DFT results

- C-doped t-Hf₀.₅Zr₀.₅O₂ (P42/nmc, 3.12% C on cation sites), zero stress, one Zr₁₆Hf₁₅CO₆₄ special quasirandom structure (SQS): DFT (LDA) (remark: not checked against measurements; the tetragonal cell is distorted, and is tetragonal only on average) smallest pseudocubic lattice constant 5.025 angstrom, intermediate pseudo-cubic cell parameter 5.031 angstrom, max(a_pc, b_pc, c_pc) 5.105 angstrom
- Hf₀.₅Zr₀.₅O₂ with the monoclinic P21/c crystal structure, epitaxially strained to the (111) plane of the polar phase at -2% biaxial strain, in its own lowest-energy orientation, single Hf₁₆Zr₁₆O₆₄ SQS: DFT-PBEsol (remark: not checked against measurements; the monoclinic phase is strongly distorted) smallest pseudocubic lattice constant 5.038 angstrom, intermediate pseudo-cubic cell parameter 5.152 angstrom, max(a_pc, b_pc, c_pc) 5.349 angstrom
- t-phase HfO₂ (P42/nmc) with 3.12% Ca (cation-site basis) and 1.56% compensating O vacancies (O-site basis), epitaxially strained to the (111) plane of the polar phase at -1% biaxial strain, in its own lowest-energy orientation, single Hf₃₁CaO₆₃ SQS: r2SCAN+rVV10 (remark: not checked against measurements; the tetragonal cell is distorted, and is tetragonal only on average) smallest pseudocubic lattice constant 5.063 angstrom, intermediate pseudo-cubic cell parameter 5.064 angstrom, max(a_pc, b_pc, c_pc) 5.160 angstrom
- t-Hf₀.₅Zr₀.₅O₂ (space group P42/nmc) co-doped with 12.5% La and 6.25% Ce on cation sites plus 3.12% compensating V_O per O site, zero stress, one Hf₁₃Zr₁₃La₄Ce₂O₆₂ special quasirandom structure (SQS): DFT-PBEsol (remark: not checked against measurements; the tetragonal cell is distorted, and is tetragonal only on average) smallest pseudocubic lattice constant 5.165 angstrom, intermediate pseudo-cubic cell parameter 5.171 angstrom, max(a_pc, b_pc, c_pc) 5.205 angstrom
- P42/nmc HfO₂ containing 6.25 cation% Y, compensating O vacancies on 1.56% and further uncompensated O vacancies on 1.56% of the O sites, zero stress, one Hf₃₀Y₂O₆₂ special quasirandom structure (SQS): r2SCAN+rVV10 (remark: not checked against measurements; the tetragonal cell is distorted, and is tetragonal only on average; the atoms moved further after the cell was relaxed, which leaves some stress) smallest pseudocubic lattice constant 5.063 angstrom, intermediate pseudo-cubic cell parameter 5.073 angstrom, max(a_pc, b_pc, c_pc) 5.156 angstrom
- monoclinic (P21/c) ZrO2 with Ti on 25% of the cation sites, stress-free, one quasi-random Zr24Ti8O64 cell: DFT-PBEsol (remark: not checked against measurements) smallest pseudocubic lattice constant 5.046 angstrom, intermediate pseudo-cubic cell parameter 5.134 angstrom, max(a_pc, b_pc, c_pc) 5.250 angstrom
- Hf₀.₅Zr₀.₅O₂:Sc (6.25 cat%) in the monoclinic P21/c phase with compensating V_O on 1.56% of sites, epitaxially strained to the (001) plane of the polar phase at 0% biaxial strain, in its own lowest-energy orientation, single Hf₁₅Zr₁₅Sc₂O₆₃ SQS: DFT (LDA) (remark: not checked against measurements) smallest pseudocubic lattice constant 4.996 angstrom, intermediate pseudo-cubic cell parameter 5.187 angstrom, max(a_pc, b_pc, c_pc) 5.226 angstrom
- monoclinic (P21/c) Hf0.5Zr0.5O2 with uncompensated vacancies on 1.56% of the O sites, clamped to the polar phase's (001) plane at +2% biaxial strain, in its own lowest orientation, one quasi-random Hf16Zr16O63 cell: DFT (LDA) (remark: not checked against measurements) smallest pseudocubic lattice constant 5.090 angstrom, intermediate pseudo-cubic cell parameter 5.097 angstrom, max(a_pc, b_pc, c_pc) 5.301 angstrom
- (Mg, W)-codoped t-ZrO₂ (P42/nmc) with dopants on 3.12% and 3.12% of cation sites, respectively, zero stress, one Zr₃₀MgWO₆₄ special quasirandom structure (SQS): DFT-HSE06 (remark: not checked against measurements; the tetragonal cell is distorted, and is tetragonal only on average) smallest pseudocubic lattice constant 5.075 angstrom, intermediate pseudo-cubic cell parameter 5.077 angstrom, max(a_pc, b_pc, c_pc) 5.234 angstrom
- tetragonal (P42/nmc) Hf0.5Zr0.5O2 with Al on 6.25% of the cation sites and compensating vacancies on 1.56% of the O sites, clamped to the polar phase's (001) plane at -1% biaxial strain, in its own lowest orientation, one quasi-random Hf15Zr15Al2O63 cell: DFT (LDA) (remark: not checked against measurements) smallest pseudocubic lattice constant 4.928 angstrom, intermediate pseudo-cubic cell parameter 5.022 angstrom, max(a_pc, b_pc, c_pc) 5.127 angstrom
- t-phase Hf₀.₅Zr₀.₅O₂ (P42/nmc) with 3.12% Ca (cation-site basis) and 1.56% compensating O vacancies (O-site basis), epitaxially strained to the (111) plane of the polar phase at 0% biaxial strain, in its own lowest-energy orientation, single Zr₁₆Hf₁₅CaO₆₃ SQS: DFT-PBEsol (remark: not checked against measurements) smallest pseudocubic lattice constant 5.064 angstrom, intermediate pseudo-cubic cell parameter 5.064 angstrom, max(a_pc, b_pc, c_pc) 5.177 angstrom
- t-phase ZrO₂ (P42/nmc) with 12.5% Y (cation-site basis) and 3.12% compensating O vacancies (O-site basis), epitaxially strained to the (111) plane of the polar phase at -2% biaxial strain, in its own lowest-energy orientation, single Zr₂₈Y₄O₆₂ SQS: DFT-PBEsol (remark: not checked against measurements; the tetragonal cell is distorted, and is tetragonal only on average) smallest pseudocubic lattice constant 5.106 angstrom, intermediate pseudo-cubic cell parameter 5.108 angstrom, max(a_pc, b_pc, c_pc) 5.118 angstrom
- antipolar orthorhombic (Pbca) Hf₀.₅Zr₀.₅O₂ with Nb on 12.5% of the cation sites and charge-compensating vacancies on 3.12% of the cation sites, zero stress, one Zr₁₄Hf₁₃Nb₄O₆₄ special quasirandom structure (SQS): r2SCAN+rVV10 (remark: not checked against measurements) smallest pseudocubic lattice constant 4.985 angstrom, intermediate pseudo-cubic cell parameter 5.054 angstrom, max(a_pc, b_pc, c_pc) 5.231 angstrom
- antipolar orthorhombic (Pbca) Hf0.5Zr0.5O2 with Y on 6.25% of the cation sites and compensating vacancies on 1.56% of the O sites, stress-free, one quasi-random Hf15Zr15Y2O63 cell: DFT (LDA) smallest pseudocubic lattice constant 4.984 angstrom, intermediate pseudo-cubic cell parameter 5.044 angstrom, max(a_pc, b_pc, c_pc) 5.204 angstrom
- t-phase HfO₂ (P42/nmc) with 18.8% Lu (cation-site basis) and 4.69% compensating O vacancies (O-site basis), zero stress, one Hf₂₆Lu₆O₆₁ special quasirandom structure (SQS): r2SCAN+rVV10 (remark: not checked against measurements; the tetragonal cell is distorted, and is tetragonal only on average; nearer to cubic than to tetragonal) smallest pseudocubic lattice constant 5.096 angstrom, intermediate pseudo-cubic cell parameter 5.099 angstrom, max(a_pc, b_pc, c_pc) 5.101 angstrom
- t-phase HfO₂ (P42/nmc) with 6.25% Cr (cation-site basis) and 1.56% compensating O vacancies (O-site basis), zero stress, one Hf₃₀Cr₂O₆₃ special quasirandom structure (SQS): DFT (LDA) (remark: not checked against measurements; the tetragonal cell is distorted, and is tetragonal only on average) smallest pseudocubic lattice constant 5.008 angstrom, intermediate pseudo-cubic cell parameter 5.025 angstrom, max(a_pc, b_pc, c_pc) 5.130 angstrom
- monoclinic (P21/c) ZrO2 with Ti on 12.5% of the cation sites, clamped to the polar phase's (111) plane at -2% biaxial strain, in its own lowest orientation, one quasi-random Zr28Ti4O64 cell: DFT-PBEsol (remark: not checked against measurements; the monoclinic phase is strongly distorted) smallest pseudocubic lattice constant 5.027 angstrom, intermediate pseudo-cubic cell parameter 5.124 angstrom, max(a_pc, b_pc, c_pc) 5.336 angstrom
- ZrO₂ in the polar orthorhombic Pca2_1 phase, ε_xx = ε_yy = +1% referred to the polar phase's (111) plane, this phase's own lowest-energy orientation: DFT-r2SCAN (remark: not checked against measurements) smallest pseudocubic lattice constant 5.091 angstrom, intermediate pseudo-cubic cell parameter 5.113 angstrom, max(a_pc, b_pc, c_pc) 5.312 angstrom
- centrosymmetric orthorhombic HfO₂ (space group Pbcn) with 6.25% of the cations replaced by Sn and 1.56% of the O sites left vacant without charge compensation, zero stress, one Hf₃₀Sn₂O₆₃ special quasirandom structure (SQS): DFT-r2SCAN (remark: not checked against measurements) smallest pseudocubic lattice constant 4.902 angstrom, intermediate pseudo-cubic cell parameter 5.220 angstrom, max(a_pc, b_pc, c_pc) 5.733 angstrom
- Pca2₁ HfO₂ with 6.25% Al on cation sites, compensated by vacancies on 1.56% of O sites, epitaxially strained to the (001) plane of the polar phase at +2% biaxial strain, in its own lowest-energy orientation, single Hf₃₀Al₂O₆₃ SQS: DFT (LDA) (remark: not checked against measurements) smallest pseudocubic lattice constant 4.898 angstrom, intermediate pseudo-cubic cell parameter 5.058 angstrom, max(a_pc, b_pc, c_pc) 5.270 angstrom
- monoclinic (P21/c) HfO2 with La on 6.25% of the cation sites and compensating vacancies on 1.56% of the O sites, clamped to the polar phase's (001) plane at -3% biaxial strain, in its own lowest orientation, one quasi-random Hf30La2O63 cell: DFT (LDA) (remark: not checked against measurements) smallest pseudocubic lattice constant 4.853 angstrom, intermediate pseudo-cubic cell parameter 5.055 angstrom, max(a_pc, b_pc, c_pc) 5.342 angstrom
- ZrO₂ in the monoclinic P21/c phase with cation-site fractions of 6.25% Gd and 6.25% Ga and a compensating O-site vacancy fraction of 3.12%, zero stress, one Zr₂₈Gd₂Ga₂O₆₂ special quasirandom structure (SQS): r2SCAN+rVV10 (remark: not checked against measurements) smallest pseudocubic lattice constant 5.148 angstrom, intermediate pseudo-cubic cell parameter 5.197 angstrom, max(a_pc, b_pc, c_pc) 5.319 angstrom
- strontium-doped ZrO₂, antipolar orthorhombic phase (Pbca), 3.12% of cation sites doped, 1.56% of oxygen sites vacant as compensation, epitaxially strained to the (111) plane of the polar phase at -2% biaxial strain, in its own lowest-energy orientation, single Zr₃₁SrO₆₃ SQS: DFT-PBEsol (remark: not checked against measurements) smallest pseudocubic lattice constant 5.002 angstrom, intermediate pseudo-cubic cell parameter 5.066 angstrom, max(a_pc, b_pc, c_pc) 5.221 angstrom
- HfO₂:Sc (6.25 cat%) in the monoclinic P21/c phase with compensating V_O on 1.56% of sites, epitaxially strained to the (001) plane of the polar phase at +3% biaxial strain, in its own lowest-energy orientation, single Hf₃₀Sc₂O₆₃ SQS: DFT-r2SCAN (remark: not checked against measurements) smallest pseudocubic lattice constant 5.092 angstrom, intermediate pseudo-cubic cell parameter 5.181 angstrom, max(a_pc, b_pc, c_pc) 5.397 angstrom